Calculated properties

Crystal & Symmetry & Case & Theory & Result & measured \\
\hline
Li-Mo-Os-Al compound LiMoOsAl & F-43m & biaxially strained by +2.4% in the (001) plane & r2SCAN & lowest Γ-point phonon frequency excluding acoustic modes (imaginary reported as negative) 168.7 1/cm & - \\
Al6AsPS4 & C2/m & - & PBEsol & E_f -0.57 eV/atom & - \\
NiAs-type MgSe & P6_3/mmc & biaxially strained by -1.5% in the (0001) plane & r²SCAN+D3(BJ) & calculated minimum direct band gap 3.516 eV & unstrained MgSe (zinc blende, F-43m): band gap 4.05 eV (300 K) \\
Hf-Pd-Ag-Al compound HfPdAgAl & F-43m & - & HSE06 & cell volume per atom 17.0 Å³/atom & - \\
PdLiIn2 & Fm-3m & - & r2SCAN & E_f -0.52 eV/atom & - \\
hafnium tantalum palladium antimonide HfTa3Pd2Sb6 & Fmm2 & - & PET-MAD-S 1.6 (machine-learned potential) & Voigt–Reuss–Hill shear modulus 55.94 GPa; polycrystalline Young's modulus (Hill) 145.7 GPa; maximum zone-centre phonon frequency ω_max of the modelled cell 213.6 1/cm; mixing enthalpy with respect to P-4m2 Ta2PdSb3 and P-4m2 Hf2PdSb3 3.474 meV atom⁻¹; ν_VRH 0.302; longitudinal sound velocity v_l (polycrystalline) 4.222 km/s & - \\
Ca3STe2 & P-3m1 & - & HSE06 & calculated minimum direct band gap 3.227 eV & - \\
Ca5Sr3N4Se & Cm & - & HSE06 & mass per unit volume 3.126 g/cm^3; average nearest-neighbor distance ⟨d_NN⟩ 2.496 Å; a 12.72 Å; length of lattice vector b 8.081 Å; lattice constant c 7.621 Å; conventional unit-cell parameter β 125.8 degrees & - \\